{"compound": "TiCo2Al3", "space_group": "P4/mmm, #123", "method": "r²SCAN", "ρ0λ along c [10⁻¹⁶ Ω m²]": 16.10}
{"compound": "TaZrVN3", "space_group": "P-6, #174", "method": "r²SCAN", "ρ0λ along c [10⁻¹⁶ Ω m²]": 13.53}
{"compound": "LaZnN", "space_group": "P42/mmc", "method": "r²SCAN", "ρ0λ along c [10⁻¹⁶ Ω m²]": 25.36}
{"compound": "AgCuAl2", "space_group": "I-4m2", "method": "r²SCAN", "remark": "doubtful", "ρ0λ along c [10⁻¹⁶ Ω m²]": 9.422}
{"compound": "GaGe5", "space_group": "P-3m1, #164", "method": "r²SCAN", "ρ0λ along c [10⁻¹⁶ Ω m²]": 6.531}
{"compound": "Ti2TaRh3", "space_group": "P4/mmm, #123", "method": "r²SCAN", "ρ0λ along c [10⁻¹⁶ Ω m²]": 8.559}
{"compound": "HfPdAgSi2", "space_group": "I-4m2, #119", "method": "r²SCAN", "ρ0λ along c [10⁻¹⁶ Ω m²]": 14.66}
{"compound": "Ag2CuAl3", "space_group": "P3m1, #156", "method": "r²SCAN", "ρ0λ along c [10⁻¹⁶ Ω m²]": 14.24}
{"compound": "Y2Al", "space_group": "I4/mcm, #140", "system": "on the lattice of Y2Ga", "method": "GGA-PBEsol", "ρ0λ along c [10⁻¹⁶ Ω m²]": 12.18}
{"compound": "Sc2TiRh3", "space_group": "P4/mmm, #123", "method": "r²SCAN", "ρ0λ along c [10⁻¹⁶ Ω m²]": 8.308}
{"compound": "Mo2Ru", "space_group": "I4/mmm, #139", "system": "on the lattice of Ta2Ru", "method": "GGA-PBEsol", "remark": "doubtful", "ρ0λ along c [10⁻¹⁶ Ω m²]": 6.870}
{"compound": "SrLaIr", "space_group": "P3m1", "method": "GGA-PBEsol", "ρ0λ along c [10⁻¹⁶ Ω m²]": 36.30, "ν (Hill average)": 0.329, "longitudinal acoustic velocity (polycrystalline average) [km s⁻¹]": 2.424, "isotropic aggregate VS [km s⁻¹]": 1.223, "Debye temperature from elastic constants [K]": 125.6}